Crystal; Case; Functional; Remark; HOMO energy relative to the polar Pca2_1 phase, anion-aligned [eV]; Conduction-band-minimum shift from the polar Pca21 phase's value, anion-aligned [eV]
tetragonal polymorph of ZrO2 (P42/nmc) with 3.12% of its cation sites taken by Ba and 6.25% by Ta; fully relaxed, single Zr29Ta2BaO64 SQS; HSE06 on r2SCAN+rVV10 geometries; not checked against measurements; -0.21; 0.14
P21/c-phase HfO2 doped with lanthanum (6.25% of cations), with oxygen vacancies on 1.56% of oxygen sites for charge compensation and on another 1.56% without compensation; fully relaxed, single Hf30La2O62 SQS; HSE06 on r2SCAN+rVV10 geometries; not checked against measurements; 0.07; 0.15